Simulation summary

Formula  Case  Theory  Remark  Result
ZnTe (space group F-43m) doped with 5.6×10²⁰ cm⁻³ Al occupying 3.12% of the Zn sublattice  ordered neutral dopants, lattice constants fixed at pristine r2SCAN+rVV10 values  r²SCAN  the same calculation in HSE06 missed its lab check  relative shift in the optical (conductivity) effective mass caused by the spin–orbit interaction (undoped host, rigid-band model, matched electron concentration) 1 %
MgZnO2 (Pmc21) with F on 1.56% of the O sites (6.6×10²⁰ cm⁻³)  ordered alloy, periodic array of neutral dopants, site beside 2 Mg and 2 Zn, at the undoped r2SCAN lattice, site symmetry m  r²SCAN  the same calculation in HSE06 missed its lab check; another form is close in energy, and other methods may prefer it  relative shift in the optical (conductivity) effective mass caused by the spin–orbit interaction (undoped host, rigid-band model, matched electron concentration) 0.0 %
SiGe (F-43m) with Zn on 6.25% of the Si sites (1.5×10²¹ cm⁻³)  ordered alloy, periodic array of neutral dopants, at the undoped r2SCAN lattice  r²SCAN  the same calculation in HSE06 missed its lab check  relative change in the optical effective mass due to spin-orbit coupling for the undoped host at the same hole density in the rigid-band approximation 3 %
BP (F-43m) with Ge on 6.25% of the P sites (2.7×10²¹ cm⁻³)  periodic array of neutral dopants, at the undoped r2SCAN lattice  r²SCAN  the same calculation in HSE06 missed its lab check  relative change in the optical effective mass due to spin-orbit coupling for the undoped host at the same hole density in the rigid-band approximation 1 %